## bare amorphous InGaZnO4, etch step *Zn + *OH + HF(g) → *Zn-F + H2O(g) (HF turning OH into H2O, with its F going to Zn; once the site has reacted with 1 HF), 1.16 nm² cell
r²SCAN+rVV10 results
remark: one patch of a glass that a learned potential made; other bonds change too
zero-point correction to the reaction energy (from the separated reactants to the separated products): 0.01 eV

## clean (101) facet of anatase-phase TiO2, ordered monolayer of the thiol C12H23F3S (R-SH → RS* + H*, R = 12,12,12-trifluorododecyl, H* on a surface anion), 2-molecule cell, 3.45 molecules/nm²
rev-vdW-DF2 results
remark: not checked against measurements; protons moved, so the layer isn't quite the equation's product
reaction energy per molecule (from the uncoated surface and the gas, negative if favourable): -1.71 eV
reaction energy per area (from the uncoated surface and the gas, negative if favourable): -5.9 eV/nm²

## amorphous SiO2 with 4.1×10¹⁴ OH/cm², reaction Ru(cymene)(chd) → Ru(cymene)* + chd (with further changes of bonds; Ru(cymene)(chd) = (1,3-cyclohexadiene)(p-cymene)ruthenium), supercell area of 1.45 nm²
rev-vdW-DF2//r²SCAN+rVV10 results
remark: r2SCAN+rVV10 missed its lab check on barriers; a lower path may exist; one patch of a glass that a learned potential made; other bonds change too; the products lie above the transition state; the saddle may be that of another motion; the slab has a lower form
activation barrier (from the adsorbed state): 1.67 eV
transition-state energy (relative to the separated reactants): 0.55 eV

## baddeleyite-type TiO2 with 6 Zr for Ti in 8 formula units, one special quasirandom structure, stress-free, space group P1
HSE06 on r²SCAN+rVV10 geometries results
remark: not checked against measurements; the baddeleyite-type cell's phonons weren't tested
theoretical band gap: 4.50 eV

## elementary step Al(CH3)3I* + TiI3* → Al(CH3)2I* + Ti(CH3)I3* on the Al-terminated (110) surface of γ-TiAl
harmonic transition-state theory on rev-vdW-DF2 results
remark: this method missed its lab check on barriers; the saddle is only one stage's, and another may be higher; a lower minimum lies just before the saddle; DFT didn't follow the whole path; a reactant or product has no intact minimum
log10 of the forward rate constant in s⁻¹ (200 °C, per site at unit coverages): 10.7
log10 of the forward rate constant in s⁻¹ (300 °C, per site at unit coverages): 10.9
log10 of the forward rate constant in s⁻¹ (400 °C, per site at unit coverages): 11.0

## gas-phase dissociative ionization e⁻ + BMe2(OAc) → BMe(OAc) + CH3⁺ + 2 e⁻
PBE0-D3(BJ)//ωB97X-D3(BJ) results
remark: not checked against measurements
thermochemical threshold energy at 0 K: 13.37 eV

## amorphous multicomponent oxide with In, Ga and Zn cations in a mole ratio of 2:1:1, Ga atom (with a share of the trapped electrons; neighbours O at 1.91, 1.94 and 2.02 Å; nearest metal Zn at 2.48 Å; 1.62 Å from the defect) at an O vacancy (charge 0; the missing O was bonded to 1 Ga and 2 Zn; nearest metals Ga at 1.6 Å, Zn at 1.6 Å, Zn at 2.8 Å, Zn at 3.0 Å and Zn at 3.3 Å)
DFT (r2SCAN) results
remark: such values missed their lab check; a learned potential made the glass
quadrupole coupling C_Q of ⁷¹Ga: -25.0 MHz
field-gradient asymmetry η: 0.87

## gas-phase dissociative electron attachment e⁻ + Ni(acac)2 → Ni(acac) + acac⁻, acac: acetylacetonato
B2GP-PLYP-D3(BJ)//ωB97X-D3(BJ) results
remark: not checked against measurements; a ground state's spin is unsure
thermochemical threshold energy at 0 K: 0.44 eV